Calculated properties

Formula; Symmetry; Functional; Calculated G0W0+SOC direct band gap [eV]; Calculated G₀W₀+SOC gap difference E_g(direct) − E_g(fundamental) [eV]
Zn2SiS2; No. 31; G0W0@r2SCAN (with r2SCAN's spin-orbit coupling added); 2.01; 0.00
TlBa2NbO6; No. 148; G0W0@r2SCAN (with r2SCAN's spin-orbit coupling added); 4.11; 0.19
tellurite (tellurium(IV) oxide); -; G0W0@r2SCAN (with r2SCAN's spin-orbit coupling added); 3.76; 0.00
Ba2Ge4Te3Se7; No. 155; G0W0@r2SCAN (with r2SCAN's spin-orbit coupling added); 1.52; 0.00
Sc2TeS2; Immm; G0W0@r2SCAN (with r2SCAN's spin-orbit coupling added); 2.35; 0.44
Cd2TeS; No. 160; G0W0@r2SCAN (with r2SCAN's spin-orbit coupling added); 0.90; 0.00
potassium iodide; No. 221; G0W0@r2SCAN (with r2SCAN's spin-orbit coupling added); 5.85; 0.16
fluorite-type strontium dibromide; -; G0W0@r2SCAN (with r2SCAN's spin-orbit coupling added); 6.94; 0.30
Ca2InGa2Si3O12F; No. 11; G0W0@r2SCAN (with r2SCAN's spin-orbit coupling added); 6.79; 0.04
ZnSi2Te; No. 160; G0W0@r2SCAN (with r2SCAN's spin-orbit coupling added); 1.70; 0.64
ScGa2RhO6; No. 11; G0W0@r2SCAN (with r2SCAN's spin-orbit coupling added); 3.34; 0.08
NH4GaSiO4; No. 33; G0W0@r2SCAN (with r2SCAN's spin-orbit coupling added); 7.51; 0.02
Al4CON2; No. 121; G0W0@r2SCAN; 4.26; 0.56
HgInGaTe4; No. 19; G0W0@r2SCAN (with r2SCAN's spin-orbit coupling added); 1.12; 0.00
In2Te3Se2; No. 12; G0W0@r2SCAN (with r2SCAN's spin-orbit coupling added); 1.87; 0.19
BeGa2S4; No. 82; G0W0@r2SCAN (with r2SCAN's spin-orbit coupling added); 4.41; 0.00